Simulation summary

| Formula | Space group | Case | Functional | Remark | Electron effective mass [mₑ] |
|---|---|---|---|---|---|
| Ge4 Pb1 Si10 Sn1 | Amm2 | - | DFT (PBEsol) | doubtful | 0.18 |
| Ca3SeC3 | P-6m2 | - | DFT-LDA | - | 1.16 |
| Al4 Ca1 Mg4 N8 Sr1 | P1 | - | r2SCAN meta-GGA | - | 0.31 |
| Rb2SnZn2Te4 | C2/m | - | r2SCAN+D3(BJ)+SOC | doubtful | 0.37 |
| Pt2 S2 Se4 Zr1 | Cm | 2D slab, 1 layer | r2SCAN+D3(BJ) | - | 0.90 |
| Al1 Ga3 S2 Se2 | Cm | - | r2SCAN+D3(BJ) | doubtful | 0.51 |
| Al1 B6 In1 N6 P2 | C2 | - | r2SCAN+D3(BJ) | doubtful | 0.85 |
| Cl4 I2 Rb2 Te1 | I4/m | - | DFT (PBEsol) | - | 0.54 |
| Cd2 Hg1 Se1 Te2 | Cm | - | r2SCAN meta-GGA | - | 0.05 |
| Ba2SrCaS4 | Cmmm | - | GAM | doubtful | 0.48 |
| Al2 Ga3 P3 Sb2 | Imm2 | - | DFT (PBEsol) | - | 0.19 |
| Cl1 F7 H4 Na4 | Cm | - | DFT (PBEsol) | - | 0.55 |